HSE06 run on α-quartz SiO2 in P3221, B on Si's site next to interstitial Cu, net spin 1 μB at charge +1 and 0 μB at charge 0 (remark: such values missed their lab check) finished: emission linewidth at 0 K for electron capture by the +1 charge state = 0.56 eV, emission linewidth at 0 K for hole capture by the 0 charge state = 0.54 eV
r2SCAN + one-dimensional multiphonon theory with HSE06 coupling run on β-Si3N4 in P63/m, substitutional Ti impurity at the Si site paired with the H interstitial, spin state with total moment 0 μB for defect charge -1 and 1 μB for defect charge -2 (remark: other routes probably dominate; such values missed their lab check badly, and real capture can be far faster) finished: direct NMP electron capture cross section, 300 K, charge state -1 = 1.1e-22 cm²
RPBE//rev-vdW-DF2 run on SiH2I on the CH3-modified NbSi2(10-12) slab (silicon termination, initial CH3 surface density 7.8 per nm²), 1.53 nm² surface supercell (remark: the same calculation in rev-vdW-DF2 missed its lab check on clean surfaces; the surface itself rearranges; an adsorbed state may be short-lived; may include a further rebuilding of the surface) finished: E_f [SiH4(g)/HI(g)/H2(g) reference] = 0.07 eV
transition-state theory on r2SCAN+rVV10 run on amorphous Ga2O3 network, reaction Ga-O + NH3 → Ga-NH2 + H-O of one molecule with one Ga-O bond, single reaction site chosen for low ETS and low E_product, 1.79 Å bond, first shell of attacked Ga: 4 O, of leaving O: 2 Ga, θ(Ga–O–Ga) = 103° (remark: not checked against measurements; a learned potential made the glass; other bonds change too; may be several orders of magnitude too high; the search is unsure in glasses with a metal; rough, as the saddle's unstable mode wasn't resolved; the attacked bond doesn't fully break; no tunnelling or back reaction) finished: log10 of the reaction rate constant k in s⁻¹ at 25 °C, starting from the molecular precursor state beside the bond = -0.4
harmonic transition-state theory on RPBE//rev-vdW-DF2 run on the reaction SiH2Cl2* → SiHCl2* + H* on Ru/Si-terminated CsCl-type RuSi(110) precovered with 16.5 Ru per nm², 0.97 nm² cell (remark: the surface itself rearranges; the program warned about an electronic state; no saddle was found on the path; further bonds break past the saddle) finished: log₁₀ of the surface reaction probability per collision from the gas phase at 300 °C = -5.9
r2SCAN on HSE06 geometries run on monoclinic ZrO2 in P21/c, substitutional F impurity at the O site paired with a substitutional F impurity at the O site, charge +1, spin 1/2, on the O site with 3 Zr at a mean 2.09 Å and the O site with 3 Zr at a mean 2.09 Å, about C1 symmetry, nucleus: Zr with 7 O at 2.05 to 2.25 Å, 3.34 Å from the atom with the most spin (remark: hardly checked against measurements for such a metal; the orbital term is left out, and may be large; the isotropic part lacks core polarization; in a test radical the isotropic part was over 25% off the all-electron value) finished: ⁹¹Zr anisotropic hyperfine coupling constant b (A∥ = a + 2b) = 1.05 MHz
LAK ΔSCF on r2SCAN geometries run on amorphous 1:2:1 indium-gallium-zinc oxide, Zn atom (with a share of the trapped electrons; neighbours O at 2.06 and 2.06 Å; nearest metal Ga at 2.95 Å; 4.62 Å from the defect) at an O vacancy holding one H (charge -1; as H on metal; the missing O was bonded to 2 In, 1 Ga and 1 Zn; nearest metals Zn at 1.9 Å, In at 2.3 Å, In at 2.3 Å, Ga at 2.5 Å and In at 3.4 Å) (remark: not checked against measurements; a learned potential made the glass; it may ionize in a larger cell; metals trap two of the electrons, and in HSE06 such forms are almost never as stable as charge +1; without the cell's charged background, about 0.2 eV higher per unit of positive charge) finished: core-electron binding energy shift ΔCEBE of Zn 2p from the Zn mean in the defect-free film = -0.23 eV
optB88-vdW//rev-vdW-DF2 run on N2H4* → NH2NH* + H* on Ru(0001) with 1.3 chd per nm², 1.59 nm² cell, chd: 1,3-cyclohexadiene (remark: the same calculation in rev-vdW-DF2 missed its lab check on clean surfaces' barriers; the search may have missed a lower arrangement of the layer; the clean surface's cell may differ in width) finished: transition-state energy relative to that on the clean surface, both referenced to the gas phase = 0.25 eV